Within vdW-DF-C09, a nanosheet of InSe (biaxial strain ε_∥ = +1.2%) is found to have an electron affinity χ of 4.5 eV.